formula & system & theory & remark & ΔE‡ relative to the separated reactants [eV] & surface reaction barrier starting from the adsorbed state [eV] & transition-state destabilization by the inhibitor (positive if raised), inhibited minus uninhibited surface at their respective best sites [eV] & ΔE, separated reactants → adsorbed products [eV] & reaction energy from the separated reactants to the separated products [eV] \\
\hline
methylated amorphous SiO2 (a model of SiOCH), with 2.8 Si-CH3 and 1.4 OH per nm² & reaction O-H* + Ru(EtCp)2 → O-Ru(EtCp)* + EtCpH (Ru(EtCp)2 = bis(ethylcyclopentadienyl)ruthenium) at a full inhibitor layer of (tert-butyl)(dimethylamino)dimethylsilane (bound by SiMe2(tBu)(NMe2) + H* → SiC6H15* + C2H7N; 0.7 per nm²), 1.45 nm² cell & ωB97M-V//r²SCAN+rVV10 & not checked against measurements; one patch of a glass that a learned potential made; the slab may have a lower form & 1.98 & 2.91 & 0.53 & 1.12 & 2.47 \\